{"compound": "H at an interstitial site in amorphous In-W oxide (In:W = 5:1 at. ratio)", "system": "165-atom cell, configuration 1", "method": "HSE06 + transition-state theory with r²SCAN prefactors", "remark": "a learned potential made the glass; the activation energy is too high, to judge by measurements on In-Ga-Zn oxides", "common logarithm of the defect's effective diffusion coefficient in cm² s⁻¹, 100 °C, EF = EC, trapping at charge -1 included": -19.0, "common logarithm of the defect's effective diffusion coefficient in cm² s⁻¹, 200 °C, EF = EC, trapping at charge -1 included": -15.3, "common logarithm of the defect's effective diffusion coefficient in cm² s⁻¹, 300 °C, EF = EC, trapping at charge -1 included": -12.8, "common logarithm of the defect's effective diffusion coefficient in cm² s⁻¹, 400 °C, EF = EC, trapping at charge -1 included": -11.1}